Calculated properties

Compound & Symmetry & System & Theory & Remark & Result \\
\hline
Mg2AlGa3O8 & R-3m & - & r2SCAN+D4 & - & mean electronic dielectric constant ε_∞ 3.300; directionally averaged long-wavelength refractive index 1.817; extraordinary minus ordinary refractive index -0.027 \\
NaLiBaSnO4 & I-4 & - & DFT-LDA & - & mean electronic dielectric constant ε_∞ 3.655; directionally averaged long-wavelength refractive index 1.912; extraordinary minus ordinary refractive index 0.026 \\
Ba3AsBr3 & Pm-3m & using the Sr3AsBr3 cell parameters & DFT (r2SCAN) & doubtful & mean electronic dielectric constant ε_∞ 5.608; directionally averaged long-wavelength refractive index 2.368 \\
Rb4HI2Cl & Cmmm & - & DFT (r2SCAN) & - & mean electronic dielectric constant ε_∞ 2.466; directionally averaged long-wavelength refractive index 1.571 \\